DFT results

LAK on r²SCAN geometries gives an O atom (bonded to 4 In; 3.08 Å from the defect) at interstitial H (charge -1; as H on metal; nearest metals In at 1.8 Å, In at 2.6 Å, In at 2.9 Å, In at 3.0 Å and In at 3.1 Å) in amorphous mixed oxide of indium, gallium and zinc in the atomic proportions 10:1:1 (remark: such values missed their lab check; a learned potential made the glass; the structure isn't a minimum in HSE06; usually not the lowest form at this charge) a nuclear quadrupole coupling constant C_Q of ¹⁷O of -2.40 MHz.
r2SCAN gives an O atom (bonded to 2 Ga and 1 Zn; 2.85 Å from the defect) at an O vacancy (charge 0; the missing O was bonded to 3 Ga; nearest metals Ga at 1.4 Å, Ga at 1.7 Å, Ga at 2.4 Å, Zn at 3.4 Å and Zn at 3.7 Å) in amorphous oxide of Ga and Zn in the atomic ratio 1:2 (remark: such values missed their lab check; a learned potential made the glass; includes a lasting rearrangement of the glass) a nuclear quadrupole coupling constant C_Q of ¹⁷O of 5.37 MHz and an EFG tensor asymmetry of 0.59.
LAK on r²SCAN geometries gives an O atom (bonded to 1 In, 2 Ga and 1 Zn; 3.47 Å from the defect) at interstitial H (charge +1; as a hydroxyl; nearest metals Ga at 2.4 Å, Zn at 2.6 Å, Ga at 2.7 Å, Ga at 3.3 Å and In at 3.4 Å) in amorphous mixed oxide of indium, gallium and zinc in the atomic proportions 1:2:1 (remark: such values missed their lab check; a learned potential made the glass) a nuclear quadrupole coupling constant C_Q of ¹⁷O of 2.55 MHz.
HSE06 on r²SCAN geometries predicts that an O atom (bonded to 3 In; 3.65 Å from the defect) at an O vacancy (charge 0; the missing O was bonded to 3 In; nearest metals In at 1.7 Å, In at 2.1 Å, In at 3.4 Å, In at 3.6 Å and In at 3.8 Å) in amorphous In-Zn oxide (In:Zn = 2:1) (remark: such values missed their lab check; a learned potential made the glass; it may ionize in a larger cell) has a nuclear quadrupole coupling constant C_Q of ¹⁷O of 5.35 MHz.
HSE06 on r²SCAN geometries predicts that an O atom (neighbours Ga at 1.89 Å (which has 4 O), Ga at 1.95 Å (5 O), Ga at 2.13 Å (5 O), In at 2.64 Å (6 O); 1.8 Å from the defect) at an O vacancy (charge +2; the missing O was bonded to 3 Ga; nearest metals Ga at 1.9 Å, Ga at 1.9 Å, Ga at 2.0 Å, Ga at 3.5 Å and Ga at 3.6 Å) in amorphous oxide of In and Ga in the atomic ratio 1:5 (remark: such values missed their lab check; a learned potential made the glass; the sign means little, as η is near 1) has a nuclear quadrupole coupling constant C_Q of ¹⁷O of 4.16 MHz and an EFG tensor asymmetry of 0.94.
HSE06 on r²SCAN geometries gives an O atom (bonded to 2 In and 2 Zn; 2.68 Å from the defect) at interstitial H (charge -1; as a hydroxyl; nearest metals Ga at 2.4 Å, In at 2.4 Å, Ga at 2.5 Å, Zn at 2.6 Å and Ga at 2.7 Å) in amorphous mixed oxide of indium, gallium and zinc in the atomic proportions 1:4:1 (remark: such values missed their lab check; a learned potential made the glass; metals trap two of the electrons, and in HSE06 such forms are almost never as stable as charge +1) a nuclear quadrupole coupling constant C_Q of ¹⁷O of 2.14 MHz.
HSE06 on r²SCAN geometries gives an O atom (of a hydroxyl; neighbours Zn at 2.06 Å (which has 5 O), Zn at 2.07 Å (4 O), Zn at 2.10 Å (3 O); H at 0.970 Å; 0.97 Å from the defect) at interstitial H (charge -1; as a hydroxyl; nearest metals Zn at 2.3 Å, Zn at 2.3 Å, Zn at 2.4 Å, Zn at 2.4 Å and Zn at 2.5 Å) in amorphous oxide of Ga and Zn in the atomic ratio 1:5 (remark: such values missed their lab check; a learned potential made the glass; it may ionize in a larger cell; metals trap two of the electrons, and in HSE06 such forms are almost never as stable as charge +1; includes a lasting rearrangement of the glass) a nuclear quadrupole coupling constant C_Q of ¹⁷O of -5.42 MHz and an EFG tensor asymmetry of 0.65.
r2SCAN predicts that an O atom (of a hydroxyl; neighbours Zn at 1.96 Å (which has 4 O), Zn at 2.01 Å (4 O), In at 2.28 Å (6 O); H at 0.981 Å; 0.98 Å from the defect) at interstitial H (charge +1; as a hydroxyl; nearest metals Zn at 2.5 Å, Zn at 2.5 Å, Ga at 2.5 Å, In at 2.7 Å and In at 3.2 Å) in amorphous mixed oxide of indium, gallium and zinc in the atomic proportions 2:1:2 (remark: such values missed their lab check; a learned potential made the glass) has a nuclear quadrupole coupling constant C_Q of ¹⁷O of -5.64 MHz and an EFG tensor asymmetry of 0.23.
r2SCAN predicts that an O atom (bonded to 1 Ga and 2 Zn; 3.67 Å from the defect) at an O vacancy with one H 2.6 Å away (charge -1; as H on metal; the missing O was bonded to 2 In and 1 Zn; the metals nearest to the vacant site are In at 1.5 Å, In at 1.9 Å, Zn at 3.3 Å, Zn at 3.4 Å and Zn at 3.5 Å) in amorphous InGaZnO4 of low density (5.53 g/cm³) (remark: such values missed their lab check; a learned potential made the glass; the structure isn't a minimum in HSE06; metals trap two of the electrons, and in HSE06 such forms are almost never as stable as charge +1) has a nuclear quadrupole coupling constant C_Q of ¹⁷O of -4.63 MHz and an EFG tensor asymmetry of 0.69.
r2SCAN predicts that an O atom (bonded to 3 Ga; 2.97 Å from the defect) at an O vacancy (charge 0; the missing O was bonded to 3 Ga; nearest metals Ga at 1.6 Å, Ga at 1.6 Å, Ga at 2.7 Å, Ga at 3.1 Å and Ga at 3.6 Å) in amorphous Ga2O3 (remark: such values missed their lab check; a learned potential made the glass) has a nuclear quadrupole coupling constant C_Q of ¹⁷O of 5.10 MHz and an EFG tensor asymmetry of 0.26.
LAK on r²SCAN geometries gives an O atom (bonded to 2 In and 2 Zn; 2.73 Å from the defect) at interstitial H (charge -1; as H on metal; nearest metals Zn at 1.9 Å, In at 1.9 Å, Zn at 2.1 Å, Zn at 2.2 Å and In at 3.4 Å) in amorphous mixed oxide of indium, gallium and zinc in the atomic proportions 2:1:3 (remark: such values missed their lab check; a learned potential made the glass; usually not the lowest form at this charge; includes a lasting rearrangement of the glass) a nuclear quadrupole coupling constant C_Q of ¹⁷O of -2.67 MHz.
r2SCAN gives an O atom (bonded to 2 In and 2 Zn; 3.34 Å from the defect) at an O vacancy (charge +2; the missing O was bonded to 2 In and 2 Zn; nearest metals Zn at 1.7 Å, In at 2.2 Å, In at 2.3 Å, Zn at 2.9 Å and Zn at 3.2 Å) in amorphous In-Zn oxide (In:Zn = 1:2) (remark: such values missed their lab check; a learned potential made the glass) a nuclear quadrupole coupling constant C_Q of ¹⁷O of 1.73 MHz and an EFG tensor asymmetry of 0.89.
HSE06 on r²SCAN geometries gives an O atom (bonded to 2 Ga and 1 Zn at 1.84 to 1.91 Å) in amorphous Ga-Zn oxide (Ga:Zn = 1:1) (defect-free, quenched sample 3) (remark: such values missed their lab check; a learned potential made the glass) a nuclear quadrupole coupling constant C_Q of ¹⁷O of 6.17 MHz.
r2SCAN predicts that an O atom (bonded to 2 In and 2 Zn at 1.95 to 2.21 Å) in amorphous oxide of In and Zn in the atomic ratio 1:5 (pristine structure from quench run 6) (remark: such values missed their lab check; a learned potential made the glass; the sign means little, as η is near 1) has a nuclear quadrupole coupling constant C_Q of ¹⁷O of -2.22 MHz and an EFG tensor asymmetry of 0.97.
HSE06 on r²SCAN geometries gives an O atom (bonded to 1 Ga and 2 Zn; 3.21 Å from the defect) at an O vacancy (charge 0; the missing O was bonded to 3 Ga; nearest metals Ga at 1.5 Å, Ga at 1.8 Å, Ga at 2.4 Å, Zn at 3.2 Å and Ga at 3.5 Å) in amorphous oxide of Ga and Zn in the atomic ratio 5:1 (remark: such values missed their lab check; a learned potential made the glass) a nuclear quadrupole coupling constant C_Q of ¹⁷O of 6.08 MHz.
LAK on r²SCAN geometries predicts that an O atom (bonded to 4 In; 3.57 Å from the defect) at an O vacancy (charge 0; the missing O was bonded to 3 In; nearest metals In at 1.5 Å, In at 2.3 Å, In at 2.8 Å, In at 3.8 Å and In at 3.9 Å) in amorphous mixed oxide of indium, gallium and zinc in the atomic proportions 4:1:1 (remark: such values missed their lab check; a learned potential made the glass; includes a lasting rearrangement of the glass) has a nuclear quadrupole coupling constant C_Q of ¹⁷O of -1.49 MHz.
HSE06 on r²SCAN geometries gives an O atom (bonded to 3 In; to 4 In without the defect; 3.59 Å from the defect) at interstitial H (charge -1; as a hydroxyl; nearest metals In at 2.6 Å, In at 2.7 Å, In at 2.7 Å, In at 3.0 Å and In at 3.1 Å) in amorphous In-Zn oxide (In:Zn = 5:1) (remark: such values missed their lab check; a learned potential made the glass; it may ionize in a larger cell; metals trap two of the electrons, and in HSE06 such forms are almost never as stable as charge +1; includes a lasting rearrangement of the glass) a nuclear quadrupole coupling constant C_Q of ¹⁷O of 5.50 MHz.
HSE06 on r²SCAN geometries predicts that an O atom (bonded to 1 In and 2 Ga; 4.00 Å from the defect) at interstitial H (charge +1; as a hydroxyl; nearest metals Ga at 2.4 Å, Ga at 2.5 Å, Ga at 3.2 Å, Ga at 3.2 Å and In at 3.5 Å) in amorphous In-Ga-Zn oxide (In:Ga:Zn = 2:3:1) (remark: such values missed their lab check; a learned potential made the glass; includes a lasting rearrangement of the glass) has a nuclear quadrupole coupling constant C_Q of ¹⁷O of 3.42 MHz.
HSE06 on r²SCAN geometries gives an O atom (bonded to 2 Ga and 1 Zn; 3.57 Å from the defect) at interstitial H (charge +1; as a hydroxyl; nearest metals Ga at 2.3 Å, Zn at 2.6 Å, Zn at 2.6 Å, Ga at 3.0 Å and Zn at 3.3 Å) in amorphous oxide of Ga and Zn in the atomic ratio 2:1 (remark: such values missed their lab check; a learned potential made the glass; the sign means little, as η is near 1) a nuclear quadrupole coupling constant C_Q of ¹⁷O of 4.54 MHz.
r2SCAN predicts that an O atom (bonded to 1 In and 3 Zn at 1.92 to 2.21 Å) in amorphous In-Ga-Zn oxide (In:Ga:Zn = 1:3:6) (defect-free, quenched sample 5) (remark: such values missed their lab check; a learned potential made the glass) has a nuclear quadrupole coupling constant C_Q of ¹⁷O of 1.87 MHz and an EFG tensor asymmetry of 0.82.
HSE06 on r²SCAN geometries gives an O atom (neighbours Ga at 1.93 Å (which has 4 O), In at 2.04 Å (4 O), In at 2.20 Å (5 O), In at 2.50 Å (5 O); 2.03 Å from the defect) at an O vacancy (charge +2; the missing O was bonded to 1 In, 1 Ga and 1 Zn; nearest metals Ga at 2.1 Å, Zn at 2.1 Å, In at 2.2 Å, Ga at 3.1 Å and Ga at 3.3 Å) in amorphous In-Ga-Zn oxide (In:Ga:Zn = 3:2:1) (remark: such values missed their lab check; a learned potential made the glass) a nuclear quadrupole coupling constant C_Q of ¹⁷O of 2.52 MHz and an EFG tensor asymmetry of 0.56.
LAK on r²SCAN geometries gives an O atom (bonded to 3 In; 3.48 Å from the defect) at interstitial H (charge +1; as a hydroxyl; nearest metals In at 2.6 Å, In at 2.7 Å, In at 2.8 Å, Zn at 3.0 Å and In at 3.1 Å) in amorphous In-Zn oxide (In:Zn = 1:1) (remark: such values missed their lab check; a learned potential made the glass) a nuclear quadrupole coupling constant C_Q of ¹⁷O of 2.25 MHz.
LAK on r²SCAN geometries predicts that an O atom (bonded to 3 In and 1 Ga; 3.99 Å from the defect) at an O vacancy holding one H (charge +1; as H on metal; the missing O was bonded to 3 In and 1 Ga; nearest metals Ga at 2.0 Å, In at 2.1 Å, In at 2.2 Å, In at 2.4 Å and In at 3.6 Å) in amorphous oxide of In and Ga in the atomic ratio 3:1 (remark: such values missed their lab check; a learned potential made the glass) has a nuclear quadrupole coupling constant C_Q of ¹⁷O of 2.15 MHz.
r2SCAN predicts that an O atom (bonded to 3 Ga at 1.87 to 2.01 Å) in amorphous oxide of In and Ga in the atomic ratio 1:1 (pristine structure from quench run 7) (remark: such values missed their lab check; a learned potential made the glass) has a nuclear quadrupole coupling constant C_Q of ¹⁷O of 5.05 MHz and an EFG tensor asymmetry of 0.30.